crystal, case, method, remark, result
interstitial hydrogen near the interfaces of SiO2 with the two polar faces of Al0.25Ga0.75N, "2.6 Å into Al0.25Ga0.75N from interface 2, N face (000-1) of Al0.25Ga0.75N against SiO2, bonded to 1 N at charge +1 and to 3 Al at charge -1", TASK, "one site in one model; a metastable level in HSE06; the H stays a proton, with its electrons on the stack's own atoms; its depth differs with its charge; the same calculation in HSE06 missed its lab check", 0/-1 CTL relative to the Al0.25Ga0.75N VBM 1.84 eV
N-on-O substitution close to the Al2O3/Al0.25Ga0.75N(0001) heterointerface, "Ga-face (0001) Al0.25Ga0.75N against a-Al2O3, interface 1, 1.0 Å into the amorphous side, local environment 2 Al + 1 Ga", TASK, one site in one model; the glass itself may hold the carrier; includes a wider rearrangement of the stack; not converged with the cell's size; the same calculation in HSE06 missed its lab check, +2/0 CTL relative to the Al0.25Ga0.75N VBM 0.36 eV